First-principles data

At the r2SCAN+U level, triclinic Li8Mn3Ge4O15 (No. 1) shows a net magnetic moment μ of 0.00 μB/atom.

According to r2SCAN meta-GGA, tetragonal Y6CrGe (No. 123) has a formation energy per atom of -0.15 eV/atom.

According to r2SCAN meta-GGA, a (001)-oriented orthorhombic Hf2TiN surface (No. 71) has a surface energy σ of 2.29 J m-2.

At the r2SCAN+U level, orthorhombic YCrNbO6 (No. 33) shows a V/N of 11.4 Å3/atom.